Calculated properties

La3MgIn12 (P4/mmm) by DFT (r2SCAN) => permittivity at 633 nm (ε1) -22, permittivity at 633 nm (ε2) 24